When L12 AlZr3 is calculated with PBE, the formation enthalpy is -0.30 eV per atom.
When K2TlSbI6 in R3 is calculated with r2SCAN, the formation enthalpy is -0.97 eV per atom.
When Na6OTe2 in P-3m1 is calculated with r2SCAN, the electronic part of the relative permittivity at the r²SCAN level is 4.33.
We ran r2SCAN on BH7Mg2 in R-3m and found that its formation enthalpy is -0.19 eV per atom.
We ran PBE on I3LiV in R3c and found that its formation enthalpy is -0.70 eV per atom.
When Ga2Ge2Hg5Se11 in P1 is calculated with r2SCAN, the density is 6.35 g/cm³, the signed distance to the hull of all other phases (positive above) is 38 meV per atom and the cohesive energy is 2.53 eV per atom.
We ran r2SCAN on V5OsGe2 in P-4m2 and found that its formation enthalpy is -0.45 eV per atom.
When Ag2CdSnSe4 in I-4 is calculated with r2SCAN+rVV10, the density is 5.74 g/cm³, the signed distance to the hull of all other phases (positive above) is 7 meV per atom and the cohesive energy is 3.13 eV per atom. Experimentally, Ag2CdSnSe4 (orthorhombic, Cmc21) has a density of 5.821 g/cm³ (calculated from X-ray cell).
We ran r2SCAN on O6PbRu2 in P-31m and found that its formation enthalpy is -1.17 eV per atom.
We ran r2SCANh on Ba2HgWO6 in Fm-3m and found that its formation enthalpy is -2.38 eV per atom.
We ran r2SCAN on Cs2NaFe2S4 in C2 and found that its maximum local magnetic moment is 3.39 μ_B, its μ_0M_s is 0.00 T and its energy of the lowest non-ferromagnetic order relative to the ferromagnetic state is -208 meV per magnetic atom.
When P2S8 in Cc is calculated with r2SCAN+D4, the formation enthalpy is -0.07 eV per atom.